* delafossite AgAlO2 (R-3m), -0.8% uniaxial strain along [1-100]: DFT-LDA E_strained − E_unstrained 0.628 meV per atom, σ (uniaxial, tension positive) -2.379 GPa
* VSn3S7Se (P3m1): rVV10 net magnetic moment μ 0.08 Bohr magnetons per atom
* Zn2La (Fd-3m), at the lattice parameters of Zn2Gd: DFT (PBEsol) (remark: doubtful: the average over energy may be far from the value at the Fermi level itself, and can even change the other way) N(E) within ~0.2 eV of EF 0.432 states/eV per atom
* TiMoTaC3 (P3m1), under uniaxial strain of -2% in the [0001] direction: rSCAN N(E) within ~0.2 eV of EF 0.389 states/eV per atom
* Cs2PdHg2Cl8 (C2/m): SCAN+rVV10 theoretical bandgap 2.24 eV
* Ti3NbCo4 (R-3m): PET-OMat-S (machine-learned potential) second-order elastic constant C44 28.43 GPa, Poisson's ratio (Hill) 0.395, longitudinal sound velocity vl (polycrystalline) 5.491 km/s, isotropic aggregate VS 2.284 km/s, θD^el 323.1 K
* NaBaVF6 (P312), +0.5% biaxial strain in the (0001) plane: DFT-LDA atomic volume 15.1 Å^3/atom
* Ir4CoAl5 (P4/mmm), (001) in-plane biaxial strain of +2.4%: DFT (PBEsol) atomic volume 13.4 Å^3/atom